DFT results

With EV93, we obtain for RbPt2Se3 (rubidium platinum selenide) (space group R-3m) a calculated smallest direct gap of 1.189 eV.